Calculated properties

[PBE0@PBE] AuCl, atomically thin sheet, keeping the AuBr lattice: calculated smallest direct gap = 4.058 eV
[HSE06@PBE] Ge5SiN8 in I-4, +2% biaxial strain in the (001) plane: calculated smallest direct gap = 3.558 eV